Calculated properties

a single Cu adatom at an Sn-substituted close-packed step of Cu(100), with every second edge atom replaced by Sn was studied in GGA-PBEsol (remark: the same calculation in r2SCAN+rVV10 missed its lab check on barriers; the adatom is metastable, as it's lower once it enters or rearranges the surface; the added element's arrangement is assumed), where its diffusion barrier for hops on the terrace above the step equals 0.631 eV, its hopping activation energy along the base of the step equals 0.421 eV, its activation energy for hopping down over the step edge, starting at the upper edge equals 0.823 eV, its E_ES (hopping), descent saddle relative to terrace saddle equals 0.299 eV, its exchange barrier for interlayer transport down the step, measured from the upper-edge site equals 0.269 eV and its Ehrlich–Schwoebel barrier for exchange (step-descent saddle energy minus terrace saddle energy) equals -0.255 eV.